Calculated properties

DD-PBE0 predicts that an interstitial O2 molecule in amorphous In-Ga-Zn oxide (In:Ga:Zn = 3:1:1) (remark: a learned potential made the glass; not checked against measurements, and a related check on crystals missed) has a standard deviation of the (0/-2) charge transition level across sites adjacent to voids of 0.20 eV and a standard deviation of the (-1/-2) charge transition level across sites adjacent to voids of 0.27 eV.